formula  symmetry  system  theory  remark  result
monoclinic PtPdTe4  No. 14  neutral Te vacancy (V(Te)) (next to 2 Pd, 1 Pt and 1 Te), 24 atoms per supercell  GGA-PBEsol  -  theoretical gap between filled and empty levels 0.000 eV
orthorhombic ordered Ta0.75Nb0.25N  No. 35  S at the N position (S(N)) (next to 2 Nb and 4 Ta), S doping level: 12.5%  GGA-PBEsol  -  theoretical gap between filled and empty levels 0.000 eV
monoclinic BiSbSeTe2  No. 10  -  GGA-PBEsol  -  theoretical gap between filled and empty levels 0.054 eV
cubic Li2MgSi  No. 215  Pt at the Li position (Pt(Li)) (site 1 of 3), substitution level 1/16  LDA  -  theoretical gap between filled and empty levels 0.000 eV
monoclinic BaSi6N8O  No. 8  vanadium at the Si position (next to 3 N and 1 O), substitution level 1/12  HSE  -  theoretical gap between filled and empty levels 2.833 eV; net spin moment of the cell 1 μB; largest spin moment on one atom 0.960 μB
orthorhombic ordered In0.25Ga0.75As  No. 38  Hg at the In position (Hg(In)), substitution level 1/4  LDA  -  theoretical gap between filled and empty levels 0.000 eV
rhombohedral ordered Ge0.75Si0.25  No. 166  Ga at the Ge position (Ga(Ge)) (site 2 of 3), in-plane biaxial strain of +1%, (0001) orientation (pseudocubic {111}), 1-in-24 substitution  GFN1-xTB (tight binding)  -  theoretical gap between filled and empty levels 0.000 eV
Ge5Si  P-3m1  In substituting for Ge (site 3 of 5), 3.33% In  SCAN  -  theoretical gap between filled and empty levels 0.000 eV
Na2Zn2O3  P43212  N substituting for O (4-fold site), 1 in 12  PBEsol+D3(BJ)  -  theoretical gap between filled and empty levels 0.411 eV
monoclinic VSeO4  No. 14  neutral Se vacancy (Vac(Se)), 48 atoms per supercell  HSEsol  -  theoretical gap between filled and empty levels 1.817 eV; net spin moment of the cell 4 μB; largest spin moment on one atom 0.718 μB
triclinic TlGa3Ge4Te4  No. 1  -  rev-vdW-DF2  -  theoretical gap between filled and empty levels 0.028 eV
WMoS2Te2  P-6m2  Re substituting for Mo, under -1.6% of biaxial strain in the (0001) plane (on the ordered crystal's own axes), 1 in 4  rVV10  -  theoretical gap between filled and empty levels 0.000 eV
PtPdSe2S2  P21/c  neutral S vacancy, 24-atom cell  GGA-PBE  -  theoretical gap between filled and empty levels 0.089 eV
monoclinic Mg4CdCuO6  No. 10  -  PBE+D3  -  theoretical gap between filled and empty levels 1.294 eV
Nb2OC  Imm2  neutral O vacancy, 36-atom cell  HSE  -  theoretical gap between filled and empty levels 0.000 eV
rhombohedral ordered Si0.5Ge0.5  No. 160  P at the Si position (P(Si)) (next to 1 Ge and 3 Si), +0.5% biaxial strain in the (0001) plane (cubic {111}), 12.5% P substitution  GFN1-xTB (tight binding)  -  theoretical gap between filled and empty levels 0.000 eV
triclinic SnGe3SeTe3  No. 1  neutral antisite Sn on the Ge sublattice (Sn(Ge)) (site 1 of 3), (001) biaxial strain ε = -1% (indexed on the ordered crystal's axes), 32 atoms per cell  GGA-PBE  -  theoretical gap between filled and empty levels 0.049 eV
trigonal B2PSb  No. 156  neutral P interstitial (P(i)), 36 atoms per supercell  GGA-PBE  doubtful: the moment doesn't fit the electron count, so bands are partly filled on this k-mesh  theoretical gap between filled and empty levels 0.000 eV
rhombohedral cadmium monosulfide  No. 160  N at the S position (N(S)) (site 3 of 7), N doping level: 14.3%  LDA  doubtful: the moment doesn't fit the electron count, so bands are partly filled on this k-mesh  theoretical gap between filled and empty levels 0.000 eV
rocksalt stannous telluride  -  P at the Te position (P(Te)), substitution level 1/16  LDA  -  theoretical gap between filled and empty levels 0.000 eV
anti-La2O3-type Mg3Sb2  -  Ag at the Mg position (Ag(Mg)) (7-fold site), substitution level 1/18  PBE+D3  -  theoretical gap between filled and empty levels 0.000 eV
TiPtSi  Pnma  neutral Ti-on-Pt antisite, 24-atom cell  GGA-PBE  -  theoretical gap between filled and empty levels 0.000 eV
orthorhombic hafnium pentatelluride  No. 63  neutral Hf vacancy (V(Hf)), 36 atoms per supercell  HSE  doubtful: the step to a band edge, which was taken from another method's bands, may not hold here  theoretical gap between filled and empty levels 0.000 eV
monoclinic InGa3AlSb5  No. 8  neutral Sb vacancy (V(Sb)) (next to 1 Al and 3 Ga), 30 atoms per supercell  GGA-PBE  -  theoretical gap between filled and empty levels 0.000 eV
HfTi2VO8  Pm  neutral O vacancy (site 4 of 8), 24-atom cell  HSE  -  theoretical gap between filled and empty levels 1.415 eV; net spin moment of the cell 4 μB; largest spin moment on one atom 1.392 μB
cubic palladium ditelluride  No. 205  -  AM05  doubtful  theoretical gap between filled and empty levels 0.103 eV
monoclinic ordered Ga0.4In0.6As  No. 8  -  LDA  -  theoretical gap between filled and empty levels 0.000 eV
trigonal WMo3STe7  No. 156  neutral Mo vacancy (V(Mo)) (site 3 of 3), 36 atoms per supercell  rev-vdW-DF2  -  theoretical gap between filled and empty levels 0.000 eV
skutterudite iridium triantimonide  -  Si at the Sb position (Si(Sb)), substitution level 1/24  AM05  -  theoretical gap between filled and empty levels 0.000 eV
Ga5Al3As8  P3m1  neutral As-on-Al antisite (site 3 of 3), 48-atom cell  RPBE  -  theoretical gap between filled and empty levels 0.433 eV
kieserite-type MgH2SeO5  C2/c  neutral Se-on-Mg antisite, 36-atom cell  HSE06@PBE  -  theoretical gap between filled and empty levels 3.021 eV
BiSb2Te3  P3m1  Cl substituting for Te (site 2 of 6), 1 in 18  PBE+D3  -  theoretical gap between filled and empty levels 0.000 eV